Within r²SCAN, the (110) surface of Zn₂Ni₃La [Cmcm] (slab thickness = 12.2 Å) is found to have a mean NN distance of 2.474 Å, a slab thickness d between the centres of the outermost atoms of 11.50 Å and a shortest interatomic distance d_min of 2.271 Å.

The (112̄0) surface of hexagonal close-packed Sn (slab thickness = 6.7 Å) was studied in r²SCAN, where its mean NN distance equals 3.058 Å, its slab thickness d between the centres of the outermost atoms equals 4.331 Å and its shortest interatomic distance d_min equals 3.058 Å.

The (112̄0) surface of ZrYB₄ [P6/mmm] (slab thickness = 8.0 Å) was studied in r²SCAN, where its mean NN distance equals 2.029 Å, its slab thickness d between the centres of the outermost atoms equals 6.972 Å and its shortest interatomic distance d_min equals 1.669 Å.

The (101) surface of Sn₄SbAs₂ [I4̄2m] (slab thickness = 5.2 Å) was studied in r²SCAN, where its mean NN distance equals 2.709 Å, its slab thickness d between the centres of the outermost atoms equals 3.497 Å and its shortest interatomic distance d_min equals 2.633 Å.

The (112̄0) surface of PdPtSrO₆ [P312] (slab thickness = 5.2 Å) was studied in r²SCAN, where its mean NN distance equals 1.913 Å, its slab thickness d between the centres of the outermost atoms equals 4.690 Å and its shortest interatomic distance d_min equals 1.801 Å.

Within GGA-PBEsol, the (100) surface of MnYGe [P4/nmm] (slab thickness = 11.8 Å) is found to have a mean NN distance of 2.575 Å, a slab thickness d between the centres of the outermost atoms of 9.931 Å and a shortest interatomic distance d_min of 2.390 Å.

The (110) surface of CuAg₇ [P4/mmm] (slab thickness = 8.1 Å) was studied in r²SCAN, where its mean NN distance equals 2.761 Å, its slab thickness d between the centres of the outermost atoms equals 6.106 Å and its shortest interatomic distance d_min equals 2.551 Å.

The (101) surface of WTi₄Ge₃ [I4/mcm] (slab thickness = 6.8 Å) was studied in r²SCAN, where its mean NN distance equals 2.592 Å, its slab thickness d between the centres of the outermost atoms equals 5.647 Å and its shortest interatomic distance d_min equals 2.547 Å.

Within r²SCAN, the (101) surface of PdTl2 [I4/mcm] (6.5 Å film) is found to have a mean NN distance of 2.790 Å, a slab thickness d between the centres of the outermost atoms of 5.459 Å and a shortest interatomic distance d_min of 2.746 Å.

A slab cut parallel to the (010) plane of ordered CaGa₁.₅Al₀.₅ (~9 Å thick, indexed on the ordered crystal's axes, outermost Al replaced by In) was studied in GGA-PBEsol, where its mean NN distance equals 2.789 Å, its out-of-plane distance between the outermost atoms equals 7.349 Å and its dNN between a substituted site and the rest of the film equals 2.759 Å.

The (100) surface of Ni₈V [I4/mmm] (slab thickness = 11.1 Å) was studied in r²SCAN (remark: doubtful), where its mean NN distance equals 2.420 Å, its slab thickness d between the centres of the outermost atoms equals 9.761 Å and its shortest interatomic distance d_min equals 2.396 Å.

Within r²SCAN, the (100) surface of Sc2GeTe4 [I-4m2] (5.8 Å film) is found to have a mean NN distance of 2.777 Å, a slab thickness d between the centres of the outermost atoms of 3.770 Å and a shortest interatomic distance d_min of 2.733 Å.

Within HSE06+D3, a freestanding sheet of InSbSTe₂ [Pm] (thickness of 2 layers) is found to have a mean NN distance of 2.729 Å, an out-of-plane distance between the outermost atoms of 17.16 Å and a mean interlayer spacing ⟨d⟩ of 10.07 Å.

Within r²SCAN, the (001) surface of CuMn₂As₂O₈ [P1̄] (slab thickness = 12.3 Å) is found to have a mean NN distance of 1.759 Å, a slab thickness d between the centres of the outermost atoms of 11.12 Å and a shortest interatomic distance d_min of 1.667 Å.

Within r²SCAN, the (001) surface of ordered Zr₀.₅Ti₀.₅O₂ [P2₁] (slab thickness = 10.2 Å) is found to have a mean NN distance of 1.937 Å, a slab thickness d between the centres of the outermost atoms of 9.828 Å and a shortest interatomic distance d_min of 1.814 Å.

A freestanding sheet of CoSeBr [C2/m] (thickness of 2 layers) was studied in r2SCAN+rVV10, where its mean NN distance equals 2.370 Å, its out-of-plane distance between the outermost atoms equals 8.717 Å and its mean interlayer spacing ⟨d⟩ equals 5.894 Å.

Within r²SCAN, the (101̄0) surface of ordered Ba₀.₅Ca₀.₅F [R3̄m] (slab thickness = 7.5 Å) is found to have a mean NN distance of 2.287 Å, a slab thickness d between the centres of the outermost atoms of 6.917 Å and a shortest interatomic distance d_min of 2.120 Å.

The (100) surface of BaMnN3 [Cmcm] (8.3 Å film) was studied in GGA-PBEsol, where its mean NN distance equals 1.740 Å, its slab thickness d between the centres of the outermost atoms equals 6.804 Å and its shortest interatomic distance d_min equals 1.226 Å.

Within GGA-PBEsol, a slab cut parallel to the (100) plane of AlGa₂MgCa (roughly 11 Å in thickness, outermost Al sites occupied by In) is found to have a mean NN distance of 2.696 Å, an out-of-plane distance between the outermost atoms of 9.085 Å and a dNN between a substituted site and the rest of the film of 2.724 Å.

Within HSE, the (100) surface of ordered CsCl₀.₇₅Br₀.₂₅ [I4/mmm] (slab thickness = 3.5 Å) is found to have a mean NN distance of 3.509 Å, a slab thickness d between the centres of the outermost atoms of 0.000 Å and a shortest interatomic distance d_min of 3.462 Å.

Within r²SCAN, the (010) surface of CoRaN₃ [C2/m] (slab thickness = 8.9 Å) is found to have a mean NN distance of 1.708 Å, a slab thickness d between the centres of the outermost atoms of 6.789 Å and a shortest interatomic distance d_min of 1.167 Å.

The (110) surface of SnTi₂Ca₂O₈ [C2/m] (slab thickness = 10.5 Å) was studied in HSE, where its mean NN distance equals 1.943 Å, its slab thickness d between the centres of the outermost atoms equals 9.340 Å and its shortest interatomic distance d_min equals 1.698 Å.

A freestanding sheet of AgS₂ [Fmmm] (thickness of 3 layers) was studied in r2SCAN+D3(BJ), where its mean NN distance equals 2.201 Å, its out-of-plane distance between the outermost atoms equals 16.28 Å and its mean interlayer spacing ⟨d⟩ equals 6.419 Å.

A freestanding sheet of HfTe [P4/nmm] (1 layer thick) was studied in r2SCAN+D3(BJ), where its mean NN distance equals 2.941 Å, its out-of-plane distance between the outermost atoms equals 4.380 Å and its unit cell dimension a equals 3.699 Å.